Calculated properties

Nb2Au2Al [Cmmm, #65] / DFT-r2SCAN / lightness (L*): 79 / CIE 1976 a* coordinate: -3 / b* coordinate in CIELAB colour space: 3 / C*_ab: 4
Ti3Rh5 [Pbam, #55] / DFT-r2SCAN / lightness (L*): 80 / CIE 1976 a* coordinate: 1 / b* coordinate in CIELAB colour space: -2 / C*_ab: 2
Sr2Ir3AuSb4 [P-4m2] / DFT-r2SCAN / lightness (L*): 72 / CIE 1976 a* coordinate: 2 / b* coordinate in CIELAB colour space: 5 / C*_ab: 6
LiMgPdSn [F-43m] / DFT-r2SCAN / lightness (L*): 52 / CIE 1976 a* coordinate: 3 / b* coordinate in CIELAB colour space: -35 / C*_ab: 35